DFT results

Formula	Symmetry	Method	Remark	Net magnetic moment [μB/atom]
Er3Fe2C3	Pnma	r2SCAN	4f moments left out	0.0